Calculated properties

1. Pb2ScPaO6 (R3): r²SCAN magnetic moment 0.00 μB per atom
2. Gd2RhPd3Sn2 (R3m): GGA-PBE magnetic moment 0.00 μB per atom